DFT results

Calculations on gaseous GaEt2 (name: diethylgallium) with binary-encounter-Bethe (BEB) theory on Hartree-Fock orbitals with an ωB97M-V threshold (remark: not checked against measurements) yield a total ionization cross section at an incident electron energy of 8 eV of 0.250 Å², a total ionization cross section at an incident electron energy of 10 eV of 0.697 Å², a total ionization cross section at an incident electron energy of 12 eV of 1.29 Å², a total ionization cross section at an incident electron energy of 15 eV of 2.64 Å², a total ionization cross section at an incident electron energy of 20 eV of 5.91 Å² and a total ionization cross section at an incident electron energy of 30 eV of 10.5 Å².
Calculations on gaseous Fe(CO)4(CNMe) (name: tetracarbonyl(methyl isocyanide)iron) with binary-encounter-Bethe (BEB) theory on Hartree-Fock orbitals with an ωB97M-V threshold (remark: not checked against measurements; its ionization threshold is unsure; Hartree-Fock's electronic state may differ from DFT's) yield a total ionization cross section at an incident electron energy of 8 eV of 0.133 Å², a total ionization cross section at an incident electron energy of 10 eV of 0.584 Å², a total ionization cross section at an incident electron energy of 12 eV of 0.997 Å², a total ionization cross section at an incident electron energy of 15 eV of 1.73 Å², a total ionization cross section at an incident electron energy of 20 eV of 4.26 Å² and a total ionization cross section at an incident electron energy of 30 eV of 10.2 Å².
With binary-encounter-Bethe (BEB) theory on Hartree-Fock orbitals with an ωB97M-V threshold, we obtain for gaseous HfH2 (name: hafnium dihydride) (remark: not checked against measurements; Hartree-Fock's electronic state may differ from DFT's; spin-contaminated) a total ionization cross section at an incident electron energy of 8 eV of 0.241 Å², a total ionization cross section at an incident electron energy of 10 eV of 0.951 Å², a total ionization cross section at an incident electron energy of 12 eV of 1.73 Å², a total ionization cross section at an incident electron energy of 15 eV of 3.14 Å², a total ionization cross section at an incident electron energy of 20 eV of 4.84 Å² and a total ionization cross section at an incident electron energy of 30 eV of 6.43 Å².
Calculations on gaseous BCl2(AsH3) (name: (arsine)dichloroboron) with binary-encounter-Bethe (BEB) theory on Hartree-Fock orbitals with an ωB97M-V threshold (remark: not checked against measurements) yield a total ionization cross section at an incident electron energy of 8 eV of 0.364 Å², a total ionization cross section at an incident electron energy of 10 eV of 0.791 Å², a total ionization cross section at an incident electron energy of 12 eV of 1.19 Å², a total ionization cross section at an incident electron energy of 15 eV of 2.66 Å², a total ionization cross section at an incident electron energy of 20 eV of 5.89 Å² and a total ionization cross section at an incident electron energy of 30 eV of 10.1 Å².
Calculations on gaseous Rh(acac)(C2H4) (name: (acetylacetonato)(ethylene)rhodium) with binary-encounter-Bethe (BEB) theory on Hartree-Fock orbitals with an ωB97M-V threshold (remark: not checked against measurements; Hartree-Fock's electronic state may differ from DFT's) yield a total ionization cross section at an incident electron energy of 8 eV of 0.177 Å², a total ionization cross section at an incident electron energy of 10 eV of 0.742 Å², a total ionization cross section at an incident electron energy of 12 eV of 1.85 Å², a total ionization cross section at an incident electron energy of 15 eV of 4.00 Å², a total ionization cross section at an incident electron energy of 20 eV of 8.89 Å² and a total ionization cross section at an incident electron energy of 30 eV of 16.6 Å².
With binary-encounter-Bethe (BEB) theory on Hartree-Fock orbitals with an ωB97M-V threshold, we obtain for gaseous InMe2(NMe3) (name: dimethyl(trimethylamine)indium) (remark: not checked against measurements) a total ionization cross section at an incident electron energy of 8 eV of 0.670 Å², a total ionization cross section at an incident electron energy of 10 eV of 1.35 Å², a total ionization cross section at an incident electron energy of 12 eV of 2.22 Å², a total ionization cross section at an incident electron energy of 15 eV of 3.88 Å², a total ionization cross section at an incident electron energy of 20 eV of 8.13 Å² and a total ionization cross section at an incident electron energy of 30 eV of 14.4 Å².
With binary-encounter-Bethe (BEB) theory on Hartree-Fock orbitals with an ωB97M-V threshold, we obtain for gaseous Sc(OH)2 (name: dihydroxoscandium) (remark: not checked against measurements; Hartree-Fock's electronic state may differ from DFT's) a total ionization cross section at an incident electron energy of 8 eV of 0.604 Å², a total ionization cross section at an incident electron energy of 10 eV of 1.14 Å², a total ionization cross section at an incident electron energy of 12 eV of 1.54 Å², a total ionization cross section at an incident electron energy of 15 eV of 2.32 Å², a total ionization cross section at an incident electron energy of 20 eV of 3.76 Å² and a total ionization cross section at an incident electron energy of 30 eV of 5.68 Å².
Calculations on gaseous WCp(CO)(NO) (name: carbonyl(cyclopentadienyl)(nitrosyl)tungsten) with binary-encounter-Bethe (BEB) theory on Hartree-Fock orbitals with an ωB97M-V threshold (remark: not checked against measurements; its ionization threshold is unsure; Hartree-Fock's electronic state may differ from DFT's; a ground state's spin is unsure) yield a total ionization cross section at an incident electron energy of 8 eV of 0.207 Å², a total ionization cross section at an incident electron energy of 10 eV of 1.21 Å², a total ionization cross section at an incident electron energy of 12 eV of 2.55 Å², a total ionization cross section at an incident electron energy of 15 eV of 4.50 Å², a total ionization cross section at an incident electron energy of 20 eV of 8.26 Å² and a total ionization cross section at an incident electron energy of 30 eV of 14.5 Å².
Calculations on gaseous Cu(nacnac)(CO) (name: carbonyl(N,N'-dimethyl-2,4-pentanediiminato)copper) with binary-encounter-Bethe (BEB) theory on Hartree-Fock orbitals with an ωB97M-V threshold (remark: not checked against measurements; Hartree-Fock's electronic state may differ from DFT's) yield a total ionization cross section at an incident electron energy of 8 eV of 0.385 Å², a total ionization cross section at an incident electron energy of 10 eV of 1.02 Å², a total ionization cross section at an incident electron energy of 12 eV of 1.82 Å², a total ionization cross section at an incident electron energy of 15 eV of 3.49 Å², a total ionization cross section at an incident electron energy of 20 eV of 8.05 Å² and a total ionization cross section at an incident electron energy of 30 eV of 15.8 Å².
With binary-encounter-Bethe (BEB) theory on Hartree-Fock orbitals with an ωB97M-V threshold, we obtain for gaseous Nb(SH)4 (name: tetrakis(sulfanyl)niobium) (remark: not checked against measurements; Hartree-Fock's electronic state may differ from DFT's) a total ionization cross section at an incident electron energy of 8 eV of 0.0154 Å², a total ionization cross section at an incident electron energy of 10 eV of 0.329 Å², a total ionization cross section at an incident electron energy of 12 eV of 1.18 Å², a total ionization cross section at an incident electron energy of 15 eV of 4.17 Å², a total ionization cross section at an incident electron energy of 20 eV of 9.23 Å² and a total ionization cross section at an incident electron energy of 30 eV of 15.2 Å².
With binary-encounter-Bethe (BEB) theory on Hartree-Fock orbitals with an ωB97M-V threshold, we obtain for gaseous WO(OMe)2 (name: dimethoxooxotungsten) (remark: not checked against measurements; Hartree-Fock's electronic state may differ from DFT's) a total ionization cross section at an incident electron energy of 8 eV of 0.115 Å², a total ionization cross section at an incident electron energy of 10 eV of 0.616 Å², a total ionization cross section at an incident electron energy of 12 eV of 1.06 Å², a total ionization cross section at an incident electron energy of 15 eV of 2.12 Å², a total ionization cross section at an incident electron energy of 20 eV of 4.70 Å² and a total ionization cross section at an incident electron energy of 30 eV of 9.04 Å².
Calculations on gaseous Mn(allyl) (name: (allyl)manganese) with binary-encounter-Bethe (BEB) theory on Hartree-Fock orbitals with an ωB97M-V threshold (remark: not checked against measurements; Hartree-Fock's electronic state may differ from DFT's) yield a total ionization cross section at an incident electron energy of 8 eV of 0.423 Å², a total ionization cross section at an incident electron energy of 10 eV of 1.41 Å², a total ionization cross section at an incident electron energy of 12 eV of 2.27 Å², a total ionization cross section at an incident electron energy of 15 eV of 3.51 Å², a total ionization cross section at an incident electron energy of 20 eV of 5.70 Å² and a total ionization cross section at an incident electron energy of 30 eV of 8.74 Å².
With binary-encounter-Bethe (BEB) theory on Hartree-Fock orbitals with an ωB97M-V threshold, we obtain for gaseous LuH2 (name: lutetium dihydride) (remark: not checked against measurements; Hartree-Fock's electronic state may differ from DFT's) a total ionization cross section at an incident electron energy of 8 eV of 0.367 Å², a total ionization cross section at an incident electron energy of 10 eV of 0.808 Å², a total ionization cross section at an incident electron energy of 12 eV of 1.52 Å², a total ionization cross section at an incident electron energy of 15 eV of 2.70 Å², a total ionization cross section at an incident electron energy of 20 eV of 4.06 Å² and a total ionization cross section at an incident electron energy of 30 eV of 5.38 Å².
With binary-encounter-Bethe (BEB) theory on Hartree-Fock orbitals with an ωB97M-V threshold, we obtain for gaseous BaO (name: barium monoxide) (remark: not checked against measurements; too low, as an outer core shell is left out) a total ionization cross section at an incident electron energy of 8 eV of 0.910 Å², a total ionization cross section at an incident electron energy of 10 eV of 2.35 Å², a total ionization cross section at an incident electron energy of 12 eV of 3.55 Å², a total ionization cross section at an incident electron energy of 15 eV of 4.95 Å², a total ionization cross section at an incident electron energy of 20 eV of 6.49 Å² and a total ionization cross section at an incident electron energy of 30 eV of 8.02 Å².
With binary-encounter-Bethe (BEB) theory on Hartree-Fock orbitals with an ωB97M-V threshold, we obtain for gaseous Sn(OEt) (name: ethoxotin) (remark: not checked against measurements) a total ionization cross section at an incident electron energy of 8 eV of 0.432 Å², a total ionization cross section at an incident electron energy of 10 eV of 1.02 Å², a total ionization cross section at an incident electron energy of 12 eV of 1.65 Å², a total ionization cross section at an incident electron energy of 15 eV of 2.90 Å², a total ionization cross section at an incident electron energy of 20 eV of 5.29 Å² and a total ionization cross section at an incident electron energy of 30 eV of 8.53 Å².
Calculations on gaseous SiH2(OEt) (name: ethoxodihydridosilicon) with binary-encounter-Bethe (BEB) theory on Hartree-Fock orbitals with an ωB97M-V threshold (remark: not checked against measurements) yield a total ionization cross section at an incident electron energy of 8 eV of 0.0232 Å², a total ionization cross section at an incident electron energy of 10 eV of 0.341 Å², a total ionization cross section at an incident electron energy of 12 eV of 0.624 Å², a total ionization cross section at an incident electron energy of 15 eV of 1.45 Å², a total ionization cross section at an incident electron energy of 20 eV of 3.64 Å² and a total ionization cross section at an incident electron energy of 30 eV of 7.08 Å².
Calculations on gaseous Fe(CO)3(NMe3) (name: tricarbonyl(trimethylamine)iron) with binary-encounter-Bethe (BEB) theory on Hartree-Fock orbitals with an ωB97M-V threshold (remark: not checked against measurements; Hartree-Fock's electronic state may differ from DFT's) yield a total ionization cross section at an incident electron energy of 8 eV of 0.332 Å², a total ionization cross section at an incident electron energy of 10 eV of 0.913 Å², a total ionization cross section at an incident electron energy of 12 eV of 1.41 Å², a total ionization cross section at an incident electron energy of 15 eV of 2.23 Å², a total ionization cross section at an incident electron energy of 20 eV of 5.32 Å² and a total ionization cross section at an incident electron energy of 30 eV of 11.7 Å².
With binary-encounter-Bethe (BEB) theory on Hartree-Fock orbitals with an ωB97M-V threshold, we obtain for gaseous Zn(MeCp)2 (name: bis(methylcyclopentadienyl)zinc) (remark: not checked against measurements) a total ionization cross section at an incident electron energy of 8 eV of 0.146 Å², a total ionization cross section at an incident electron energy of 10 eV of 1.44 Å², a total ionization cross section at an incident electron energy of 12 eV of 3.03 Å², a total ionization cross section at an incident electron energy of 15 eV of 5.59 Å², a total ionization cross section at an incident electron energy of 20 eV of 11.5 Å² and a total ionization cross section at an incident electron energy of 30 eV of 20.4 Å².
With binary-encounter-Bethe (BEB) theory on Hartree-Fock orbitals with an ωB97M-V threshold, we obtain for gaseous Hf(OH)2 (name: dihydroxohafnium) (remark: not checked against measurements; Hartree-Fock's electronic state may differ from DFT's) a total ionization cross section at an incident electron energy of 8 eV of 0.424 Å², a total ionization cross section at an incident electron energy of 10 eV of 1.32 Å², a total ionization cross section at an incident electron energy of 12 eV of 2.05 Å², a total ionization cross section at an incident electron energy of 15 eV of 3.02 Å², a total ionization cross section at an incident electron energy of 20 eV of 4.69 Å² and a total ionization cross section at an incident electron energy of 30 eV of 6.80 Å².
Calculations on gaseous InMe2(OH2) (name: aquadimethylindium) with binary-encounter-Bethe (BEB) theory on Hartree-Fock orbitals with an ωB97M-V threshold (remark: not checked against measurements) yield a total ionization cross section at an incident electron energy of 8 eV of 0.403 Å², a total ionization cross section at an incident electron energy of 10 eV of 0.963 Å², a total ionization cross section at an incident electron energy of 12 eV of 1.66 Å², a total ionization cross section at an incident electron energy of 15 eV of 2.86 Å², a total ionization cross section at an incident electron energy of 20 eV of 5.52 Å² and a total ionization cross section at an incident electron energy of 30 eV of 9.17 Å².
Calculations on gaseous HfCp(OMe)2 (name: (cyclopentadienyl)dimethoxohafnium) with binary-encounter-Bethe (BEB) theory on Hartree-Fock orbitals with an ωB97M-V threshold (remark: not checked against measurements; Hartree-Fock's electronic state may differ from DFT's) yield a total ionization cross section at an incident electron energy of 8 eV of 0.663 Å², a total ionization cross section at an incident electron energy of 10 eV of 1.38 Å², a total ionization cross section at an incident electron energy of 12 eV of 2.51 Å², a total ionization cross section at an incident electron energy of 15 eV of 4.69 Å², a total ionization cross section at an incident electron energy of 20 eV of 9.30 Å² and a total ionization cross section at an incident electron energy of 30 eV of 16.4 Å².
Calculations on gaseous TeMe(NHMe) (name: methyl(methylamido)tellurium) with binary-encounter-Bethe (BEB) theory on Hartree-Fock orbitals with an ωB97M-V threshold (remark: not checked against measurements) yield a total ionization cross section at an incident electron energy of 8 eV of 0.00687 Å², a total ionization cross section at an incident electron energy of 10 eV of 0.740 Å², a total ionization cross section at an incident electron energy of 12 eV of 1.72 Å², a total ionization cross section at an incident electron energy of 15 eV of 3.25 Å², a total ionization cross section at an incident electron energy of 20 eV of 6.11 Å² and a total ionization cross section at an incident electron energy of 30 eV of 10.0 Å².
Calculations on gaseous GaCl2(NMe3) (name: dichloro(trimethylamine)gallium) with binary-encounter-Bethe (BEB) theory on Hartree-Fock orbitals with an ωB97M-V threshold (remark: not checked against measurements) yield a total ionization cross section at an incident electron energy of 8 eV of 0.0597 Å², a total ionization cross section at an incident electron energy of 10 eV of 0.364 Å², a total ionization cross section at an incident electron energy of 12 eV of 0.757 Å², a total ionization cross section at an incident electron energy of 15 eV of 2.66 Å², a total ionization cross section at an incident electron energy of 20 eV of 6.76 Å² and a total ionization cross section at an incident electron energy of 30 eV of 12.8 Å².
With binary-encounter-Bethe (BEB) theory on Hartree-Fock orbitals with an ωB97M-V threshold, we obtain for gaseous Fe(C4H6)(CO)2 (name: (butadiene)dicarbonyliron) (remark: not checked against measurements; Hartree-Fock's electronic state may differ from DFT's; a ground state's spin is unsure) a total ionization cross section at an incident electron energy of 8 eV of 0.0556 Å², a total ionization cross section at an incident electron energy of 10 eV of 0.592 Å², a total ionization cross section at an incident electron energy of 12 eV of 1.19 Å², a total ionization cross section at an incident electron energy of 15 eV of 2.26 Å², a total ionization cross section at an incident electron energy of 20 eV of 4.92 Å² and a total ionization cross section at an incident electron energy of 30 eV of 9.98 Å².
Calculations on gaseous ZnPh (name: phenylzinc) with binary-encounter-Bethe (BEB) theory on Hartree-Fock orbitals with an ωB97M-V threshold (remark: not checked against measurements) yield a total ionization cross section at an incident electron energy of 8 eV of 0.152 Å², a total ionization cross section at an incident electron energy of 10 eV of 0.750 Å², a total ionization cross section at an incident electron energy of 12 eV of 1.87 Å², a total ionization cross section at an incident electron energy of 15 eV of 3.65 Å², a total ionization cross section at an incident electron energy of 20 eV of 6.77 Å² and a total ionization cross section at an incident electron energy of 30 eV of 11.2 Å².
With binary-encounter-Bethe (BEB) theory on Hartree-Fock orbitals with an ωB97M-V threshold, we obtain for gaseous HfCpBr2 (name: dibromo(cyclopentadienyl)hafnium) (remark: not checked against measurements; Hartree-Fock's electronic state may differ from DFT's) a total ionization cross section at an incident electron energy of 8 eV of 0.224 Å², a total ionization cross section at an incident electron energy of 10 eV of 0.598 Å², a total ionization cross section at an incident electron energy of 12 eV of 1.78 Å², a total ionization cross section at an incident electron energy of 15 eV of 5.00 Å², a total ionization cross section at an incident electron energy of 20 eV of 10.1 Å² and a total ionization cross section at an incident electron energy of 30 eV of 16.8 Å².
Calculations on gaseous CoCp(C2H4) (name: (cyclopentadienyl)(ethylene)cobalt) with binary-encounter-Bethe (BEB) theory on Hartree-Fock orbitals with an ωB97M-V threshold (remark: not checked against measurements; Hartree-Fock's electronic state may differ from DFT's) yield a total ionization cross section at an incident electron energy of 8 eV of 0.0699 Å², a total ionization cross section at an incident electron energy of 10 eV of 0.742 Å², a total ionization cross section at an incident electron energy of 12 eV of 1.80 Å², a total ionization cross section at an incident electron energy of 15 eV of 3.47 Å², a total ionization cross section at an incident electron energy of 20 eV of 7.07 Å² and a total ionization cross section at an incident electron energy of 30 eV of 12.6 Å².
Calculations on gaseous Hguan (name: N,N'-diisopropyl-N'',N''-dimethylguanidine) with binary-encounter-Bethe (BEB) theory on Hartree-Fock orbitals with an ωB97M-V threshold (remark: not checked against measurements) yield a total ionization cross section at an incident electron energy of 8 eV of 0.00713 Å², a total ionization cross section at an incident electron energy of 10 eV of 0.379 Å², a total ionization cross section at an incident electron energy of 12 eV of 1.07 Å², a total ionization cross section at an incident electron energy of 15 eV of 3.00 Å², a total ionization cross section at an incident electron energy of 20 eV of 8.95 Å² and a total ionization cross section at an incident electron energy of 30 eV of 18.4 Å².
Calculations on gaseous Hf(NMe2)3(NEtMe) (name: tris(dimethylamido)(ethylmethylamido)hafnium) with binary-encounter-Bethe (BEB) theory on Hartree-Fock orbitals with an ωB97M-V threshold (remark: not checked against measurements; Hartree-Fock's electronic state may differ from DFT's) yield a total ionization cross section at an incident electron energy of 8 eV of 0.208 Å², a total ionization cross section at an incident electron energy of 10 eV of 1.29 Å², a total ionization cross section at an incident electron energy of 12 eV of 2.67 Å², a total ionization cross section at an incident electron energy of 15 eV of 5.83 Å², a total ionization cross section at an incident electron energy of 20 eV of 13.7 Å² and a total ionization cross section at an incident electron energy of 30 eV of 25.7 Å².
Calculations on gaseous B(OMe)2 (name: dimethoxoboron) with binary-encounter-Bethe (BEB) theory on Hartree-Fock orbitals with an ωB97M-V threshold (remark: not checked against measurements) yield a total ionization cross section at an incident electron energy of 8 eV of 0.0272 Å², a total ionization cross section at an incident electron energy of 10 eV of 0.262 Å², a total ionization cross section at an incident electron energy of 12 eV of 0.475 Å², a total ionization cross section at an incident electron energy of 15 eV of 1.09 Å², a total ionization cross section at an incident electron energy of 20 eV of 2.81 Å² and a total ionization cross section at an incident electron energy of 30 eV of 6.01 Å².
Calculations on gaseous HfI(NMe2) (name: (dimethylamido)iodohafnium) with binary-encounter-Bethe (BEB) theory on Hartree-Fock orbitals with an ωB97M-V threshold (remark: not checked against measurements; Hartree-Fock's electronic state may differ from DFT's) yield a total ionization cross section at an incident electron energy of 8 eV of 0.352 Å², a total ionization cross section at an incident electron energy of 10 eV of 1.13 Å², a total ionization cross section at an incident electron energy of 12 eV of 2.82 Å², a total ionization cross section at an incident electron energy of 15 eV of 5.46 Å², a total ionization cross section at an incident electron energy of 20 eV of 9.42 Å² and a total ionization cross section at an incident electron energy of 30 eV of 14.3 Å².
With binary-encounter-Bethe (BEB) theory on Hartree-Fock orbitals with an ωB97M-V threshold, we obtain for gaseous RuCpCl (name: chloro(cyclopentadienyl)ruthenium) (remark: not checked against measurements; Hartree-Fock's electronic state may differ from DFT's) a total ionization cross section at an incident electron energy of 8 eV of 0.00856 Å², a total ionization cross section at an incident electron energy of 10 eV of 0.367 Å², a total ionization cross section at an incident electron energy of 12 eV of 1.26 Å², a total ionization cross section at an incident electron energy of 15 eV of 3.43 Å², a total ionization cross section at an incident electron energy of 20 eV of 7.33 Å² and a total ionization cross section at an incident electron energy of 30 eV of 12.9 Å².